DFT results

## ordered Cd$_{0.2}$Hg$_{0.8}$Te (#119)
GGA-PBEsol results
C44: 19.96 GPa
Voigt-Reuss-Hill Poisson ratio ν$_{VRH}$: 0.353
polycrystalline longitudinal sound velocity: 2.852 km/s
polycrystalline transverse sound velocity: 1.360 km/s
θ$_D$ from the mean sound velocity: 139.6 K

## zinc-blende aluminium phosphide (#216), Br on the P site ($\mathrm{Br_{P}}$), with 6.25% bromine
r²SCAN results
lattice constant a: 5.500 angstrom
mean distance between the dopant and its 4 nearest neighbours: 2.777 angstrom
relative variation of the volume per atom: 1.196 %

## Sn$_3$PtS$_4$Se$_4$ (#1), neutral Se on the Sn site ($\mathrm{Se_{Sn}}$) (site 2 of 3), calculated in a cell of 24 atoms
HSEsol results
calculated widest band gap in the vicinity of the Fermi level: 1.283 eV
calculated energy separation between the highest filled and lowest empty states: 1.283 eV

## Ru$_5$Pt (#189)
r²SCAN results
DOS within ~0.4 eV of E$_F$: 0.906 states/eV per atom

## Au$_2$Zn$_3$ (#164), Ni on the Au site ($\mathrm{Ni_{Au}}$), 1 out of 18
r2SCAN+rVV10 results
ΔE$_{sub}$: 0.34 eV

## ordered InSe$_{0.75}$S$_{0.25}$ (#25), Ge on the In site ($\mathrm{Ge_{In}}$) (site 4 of 4), 1 out of 16
r2SCAN+D3(BJ) results
lattice constant a: 3.984 angstrom
b: 16.69 angstrom
c-axis length: 6.907 angstrom
mean distance between the dopant and its 4 nearest neighbours: 2.577 angstrom
relative variation of the volume per atom: -0.397 %

## HfZrMo (#107)
MACE-MPA-0 (machine-learned potential) results
volume: 20.3 Å^3/atom

## LiCa$_5$Zn$_5$Sn (#44)
PET-MAD-S 1.6 (machine-learned potential) results
volume: 23.4 Å^3/atom

## Sc$_2$BiO (#129), neutral Sc monovacancy ($\mathrm{V_{Sc}}$) (10-fold site), calculated in a cell of 32 atoms
DFT-LDA results
DOS within ~0.4 eV of E$_F$: 0.437 states/eV per atom

## TiCu2Al (Fm-3m), Ge substituting for Ti, 1 in 8
SG4 results
DOS within ~0.4 eV of E$_F$: 0.384 states/eV per atom

## BaCu$_2$O$_2$ (#141), Au on the Cu site ($\mathrm{Au_{Cu}}$), 1 out of 12
HSE results
ΔE$_{sub}$: 0.69 eV

## MgYZn$_4$ (#191), Sn on the Mg site ($\mathrm{Sn_{Mg}}$), 1 out of 6
HSE results
remark: doubtful: it relaxed to a cell whose proportions differ from the given one's by over 8%
ΔE$_{sub}$: 0.20 eV

## Y$_2$Ni$_3$Cu (#194), neutral Y monovacancy ($\mathrm{V_{Y}}$), calculated in a cell of 36 atoms
r²SCAN results
DOS within ~0.4 eV of E$_F$: 0.591 states/eV per atom

## Cd2SeTe (I-42d), (110) surface, 4.4 Å film
BLYP results
valence band maximum below the vacuum level: 5.42 eV

## TiNi$_8$(100) (#139), 3.7 Å thick film
r²SCAN results
E$_{vac}$ − E$_F$: 4.40 eV

## Cs$_4$RuO$_4$(001) (#87), 8.8 Å thick film
r2SCAN+D3(BJ)-ATM results
remark: not the ground state
magnetization M: 0.22 μB per atom

## SrLa$_2$P$_2$N$_6$ (#2), neutral N monovacancy ($\mathrm{V_{N}}$) (site 3 of 3), calculated in a cell of 33 atoms
HSE results
calculated widest band gap in the vicinity of the Fermi level: 1.953 eV
calculated energy separation between the highest filled and lowest empty states: 0.626 eV
net μ$_{spin}$ per cell: 1 μ_B
maximum local spin moment: 0.117 μ_B

## Fe5Ir4 (I4/mmm)
DFT-LDA results
remark: not the ground state
magnetization M: 1.10 μB per atom

## Mg$_2$TaPd$_9$ (#123), In on the Mg site ($\mathrm{In_{Mg}}$), 1 out of 8
r²SCAN results
lattice constant a: 3.930 angstrom
c-axis length: 11.88 angstrom
mean distance between the dopant and its 12 nearest neighbours: 2.821 angstrom
relative variation of the volume per atom: 0.449 %

## La6Al7 (R-3m)
PET-OMAD-S (machine-learned potential) results
lowest zone-center optical phonon frequency (negative if imaginary): 36.51 cm^-1

## ordered In$_{0.625}$Ga$_{0.375}$Te$_{0.5}$Se$_{0.5}$ (#8)
PET-MAD-S 1.6+D3(BJ) (machine-learned potential) results
lowest zone-center optical phonon frequency (negative if imaginary): 23.08 cm^-1

## benitoite-type BaSi$_4$O$_9$, Br on the O site ($\mathrm{Br_{O}}$) (2-fold site), 1 out of 18
DSH results
calculated energy separation between the highest filled and lowest empty states: 3.907 eV
net μ$_{spin}$ per cell: 1 μ_B
maximum local spin moment: 0.097 μ_B

## Zr3TiS8, neutral Zr vacancy in a sheet, 36-atom cell
HISS results
calculated widest band gap in the vicinity of the Fermi level: 2.257 eV
calculated energy separation between the highest filled and lowest empty states: 2.257 eV

## ordered Ge$_{0.2}$Si$_{0.8}$(001) (#141), H-terminated 13.7 Å slab
HSE results
valence band maximum below the vacuum level: 5.19 eV